DFT results

ωB97M-V//ωB97X-D3(BJ) predicts that the gas-phase dissociation GePhCl3⁺ → GePhCl2⁺ + Cl (remark: not checked against measurements) has a dissociation energy at 0 K of 1.77 eV. ωB97M-V//ωB97X-D3(BJ) predicts that the gas-phase dissociation Hf(OMe)4(AsH3)⁻ (rearranged) → Hf(OMe)3(AsH3) + OCH3⁻ (remark: not checked against measurements) has a dissociation energy at 0 K of 3.69 eV. ωB97M-V//ωB97X-D3(BJ) predicts that the gas-phase dissociation TiCl3(OiPr)⁺ → TiCl3⁺ + OiPr (remark: not checked against measurements; the ion is at best metastable) has a dissociation energy at 0 K of 2.94 eV. ωB97M-V//ωB97X-D3(BJ) gives the gas-phase dissociation InH(NMe2)⁻ → InH + NMe2⁻ (remark: not checked against measurements) a dissociation energy at 0 K of 2.26 eV. ωB97M-V//ωB97X-D3(BJ) predicts that the dissociation of gaseous GeCl<sub>3</sub>(OH)⁻ into GeCl<sub>3</sub> and OH⁻ (remark: not checked against measurements) has a dissociation energy at 0 K of 4.09 eV. ωB97M-V//ωB97X-D3(BJ) gives the gas-phase dissociation Rh(acac)(C2H4)2⁻ → Rh(C2H4)2⁻ + acac (acac: acetylacetonato) (remark: not checked against measurements) a dissociation energy at 0 K of 3.07 eV. ωB97M-V//ωB97X-D3(BJ) gives the unimolecular decomposition VOBr<sub>2</sub>⁻ → O + VBr<sub>2</sub>⁻ in vacuum (remark: not checked against measurements; unsure, as CCSD(T) disagrees) a dissociation energy at 0 K of 6.80 eV. ωB97M-V//ωB97X-D3(BJ) predicts that the gas-phase dissociation GeHMe⁺ → GeH⁺ + CH3 (remark: not checked against measurements) has a dissociation energy at 0 K of 2.02 eV. ωB97M-V//ωB97X-D3(BJ) predicts that the gas-phase dissociation Sn(CH2tBu)Cl3⁻ → SnCl3⁻ + CH2tBu (remark: not checked against measurements) has a dissociation energy at 0 K of 0.54 eV. ωB97M-V//ωB97X-D3(BJ) gives the gas-phase dissociation TiMeF3⁻ → TiF3 + CH3⁻ (remark: not checked against measurements) a dissociation energy at 0 K of 3.71 eV. ωB97M-V//ωB97X-D3(BJ) gives removal of one neutral OH fragment from the free TiCl(OH)⁻ ion to leave TiCl⁻ (remark: not checked against measurements) a dissociation energy at 0 K of 4.99 eV. ωB97M-V//ωB97X-D3(BJ) predicts that the fragmentation of gaseous HfF<sub>3</sub>⁺ to HfF<sub>2</sub>⁺ and a neutral F atom (remark: not checked against measurements) has a dissociation energy at 0 K of 6.36 eV. ωB97M-V//ωB97X-D3(BJ) gives the gas-phase dissociation Ge(OMe)⁺ → Ge + OCH3⁺ (rearranged) (remark: not checked against measurements; an atom's spin-orbit lowering may be too small) a dissociation energy at 0 K of 4.38 eV. ωB97M-V//ωB97X-D3(BJ) gives the gas-phase dissociation Mo(allyl)3⁻ → Mo(allyl)2 + allyl⁻ (remark: not checked against measurements; a ground state's spin is unsure) a dissociation energy at 0 K of 3.48 eV. ωB97M-V//ωB97X-D3(BJ) predicts that the gas-phase fragmentation [LuH<sub>3</sub>]⁺ (rearranged structure) → [LuH<sub>2</sub>]⁺ + H (remark: not checked against measurements) has a dissociation energy at 0 K of 1.80 eV. ωB97M-V//ωB97X-D3(BJ) gives removal of one neutral PF<sub>3</sub> fragment from the free RuH<sub>2</sub>(PF<sub>3</sub>)<sub>4</sub>⁻ ion to leave RuH<sub>2</sub>(PF<sub>3</sub>)<sub>3</sub>⁻ (remark: not checked against measurements) a dissociation energy at 0 K of 0.31 eV. ωB97M-V//ωB97X-D3(BJ) predicts that the gas-phase dissociation Hf(SiH3)(OMe)3⁻ → Hf(OMe)3⁻ + SiH3 (remark: not checked against measurements; the ion is at best metastable; a dipole-bound anion wouldn't show in this basis) has a dissociation energy at 0 K of 2.42 eV. ωB97M-V//ωB97X-D3(BJ) predicts that the gas-phase dissociation SnMe(NMe2)2⁺ → Sn(NMe2)2 + CH3⁺ (remark: not checked against measurements) has a dissociation energy at 0 K of 4.63 eV. ωB97M-V//ωB97X-D3(BJ) gives the gas-phase dissociation tBuCl⁻ (in loosely held pieces) → tBu⁻ + Cl (parent molecule: tert-butyl chloride) (remark: not checked against measurements) a dissociation energy at 0 K of 4.04 eV. ωB97M-V//ωB97X-D3(BJ) gives the gas-phase dissociation WCp2H2⁺ → WCpH2⁺ + Cp (remark: not checked against measurements) a dissociation energy at 0 K of 6.21 eV. ωB97M-V//ωB97X-D3(BJ) predicts that the dissociation of gaseous Co(SiH<sub>3</sub>)(CO)<sub>3</sub>⁻ into Co(CO)<sub>3</sub> and SiH<sub>3</sub>⁻ (remark: not checked against measurements; the double hybrid and the other functionals disagree) has a dissociation energy at 0 K of 2.60 eV. ωB97M-V//ωB97X-D3(BJ) predicts that the gas-phase dissociation Mn(MeCp)(CO)⁻ → Mn(CO) + MeCp⁻ (remark: not checked against measurements; spin-contaminated; a ligand is only loosely held, with no true bond) has a dissociation energy at 0 K of 1.63 eV. ωB97M-V//ωB97X-D3(BJ) gives the gas-phase dissociation InMe(hfac)⁻ → In(hfac)⁻ + CH3 (hfac: hexafluoroacetylacetonato) (remark: not checked against measurements) a dissociation energy at 0 K of 1.46 eV. ωB97M-V//ωB97X-D3(BJ) predicts that the gas-phase dissociation Nb(NtBu)(OH)2⁺ → Nb(NtBu)(OH)⁺ + OH (remark: not checked against measurements) has a dissociation energy at 0 K of 4.86 eV.